DFT results

r²SCAN+D4 run on In2Ga5AlP8 in P3m1, neutral P vacancy (site 3 of 8), 48-atom cell finished: net spin moment of the cell = 1 μB, largest spin moment on one atom = 0.161 μB
r2SCAN run on CaRh2Si2(100) slab in I4/mmm, #139, 6.1 Å slab finished: surface energy = 1.8 J/m²
PBEsol run on Gd2NCl3 in Pbcn, neutral N vacancy, 24-atom cell, from the pure elements finished: defect formation energy = 4.2 eV
HSE03 run on Al2NAs in Pmn2_1, #31 finished: calculated band gap = 0.0 eV
r2SCAN run on IrRhZnAl in F-43m finished: energy of formation = -0.8 eV per atom
HSE06 run on rhombohedral perovskite BiAlO3, rhodium-on-bismuth substitution (Rh(Bi)), substituted fraction x = 1/8 finished: calculated widest gap near the Fermi level = 3.481 eV, calculated gap between filled and empty levels = 3.481 eV
r2SCAN run on Sn6Ge14As in P1, #1, far configuration finished: shortest distance between the two As atoms = 4.915 Å
rVV10 run on Zr3VS8 in R-3m, #166, 2D slab, N = 2 layers finished: work function = 6.1 eV
r²SCAN+SOC run on NiAs-type AlAs, silicon-on-arsenic substitution (Si(As)), substituted fraction x = 1/36 (remark: doubtful: it includes the strain energy of another functional's geometry) finished: substitution energy = 1.6 eV
r²SCAN+SOC run on Sc7TaAg4Zn4 in I4/mmm, middle pair finished: density of states within about 0.4 eV of the Fermi level = 0.768 states/eV per atom
r2SCAN run on TaPt3Ni(001) slab in C2/c, #15, 4.4 Å slab finished: density of states within about 0.2 eV of the Fermi level = 0.871 states/eV per atom
PET-OMat-S (machine-learned potential) run on Cu2MoBr6 in R-3, #148, 2D slab, 1 layer thick (remark: doubtful: it includes the strain energy of another functional's geometry) finished: energy of formation = -0.5 eV per atom
vdW-DF3-opt1 run on Nb5Au in Cmmm, #65 finished: density of states within about 0.2 eV of the Fermi level = 0.926 states/eV per atom
WC run on Ca2YGa6(10-10) slab in P6/mmm, #191, 12.7 Å slab (remark: doubtful: it includes the strain energy of another functional's geometry) finished: surface energy = 1.0 J/m²
r2SCAN run on Mg3Ge2 in P43212, (100) surface, 8.0 Å film (remark: doubtful: it includes the strain energy of another functional's geometry) finished: surface energy = 0.6 J/m²
PBEsol+SOC run on GeS2 in P42/nmc, Fe substituting for Ge, 1 in 8 (remark: doubtful: the moment doesn't fit the electron count, so bands are partly filled on this k-mesh) finished: net spin moment of the cell = 3.682 μB, largest spin moment on one atom = 3.046 μB, largest orbital moment on one atom, in size = 0.047 μB
HISS run on tetragonal spinel GeCu2O4, nickel-on-copper substitution (Ni(Cu)), substituted fraction x = 1/8 (remark: not the ground state) finished: calculated widest gap near the Fermi level = 4.134 eV, calculated gap between filled and empty levels = 4.134 eV, net spin moment of the cell = 9 μB, largest spin moment on one atom = 1.760 μB
r2SCAN run on YNi2B2C(100) slab in I4/mmm, #139, 3.5 Å slab finished: work function = 4.3 eV
r²SCAN+rVV10 run on La2Ni2Ga(010) slab in C2/c, #15, 11.0 Å slab finished: density of states within about 0.2 eV of the Fermi level = 0.761 states/eV per atom
PET-OMAD-S (machine-learned potential) run on LaCu2P2 in P-3m1 finished: energy of formation = -0.8 eV per atom
PET-OMAD-S+D3(BJ) (machine-learned potential) run on Tl3AlGa2Se4Te2 in Cm, #8 finished: bulk modulus = 34 GPa
PBEsol run on MgPd2Ga(110) slab in Fm-3m, #225, 8.7 Å slab finished: surface energy = 1.2 J/m²
LDA run on Y3ScO6 in R-3, #148, tantalum-on-scandium substitution (Ta(Sc)) (site 2 of 2), substituted fraction x = 1/4 finished: calculated widest gap near the Fermi level = 3.919 eV, calculated gap between filled and empty levels = 0.000 eV
PBEsol run on Sr3ScTi2O9 in P-3m1, #164, lanthanum-on-strontium substitution (La(Sr)) (site 2 of 2), substituted fraction x = 1/6 finished: density of states within about 0.4 eV of the Fermi level = 0.353 states/eV per atom
r2SCAN run on Sr2Cu in I4/mcm, (101) surface, 5.1 Å film finished: mean distance to the nearest neighbour = 2.832 Å, distance between the film's outermost nuclei = 3.502 Å, shortest distance between two atoms = 2.434 Å
LDA run on LaScGa2 in P4/mmm, #123 finished: energy of formation = -0.6 eV per atom
HSE06 run on CdHg2Te3 in Pm, #6, gold-on-cadmium substitution (Au(Cd)) (site 1 of 2), substituted fraction x = 1/4 finished: calculated gap between filled and empty levels = 0.000 eV
vdW-DF2 run on Ga2Al4N3P3 in Cm, #8, iron-on-gallium substitution (Fe(Ga)) (4-fold site), substituted fraction x = 1/4 finished: net spin moment of the cell = 2.999 μB, largest spin moment on one atom = 2.646 μB
PBEsol run on Hf3Ti5Co4Au4 in Cm, #8 finished: calculated band gap = 0.0 eV
r2SCAN run on TiCo7 in Fm-3m, #225, neutral vacant titanium site (Va(Ti)), 32-atom supercell (remark: doubtful) finished: mean outward shift of the defect site's first shell of neighbours = -0.084 Å, largest shift of a host atom = 0.084 Å
vdW-DF-cx run on hexagonal CrSi2, gold-on-chromium substitution (Au(Cr)), substituted fraction x = 1/9 finished: net spin moment of the cell = 1 μB, largest spin moment on one atom = 0.348 μB
MACE-MPA-0 (machine-learned potential) run on Mn4Co8Al2SnSi in C2/m, #12 finished: volume = 12 Å³ per atom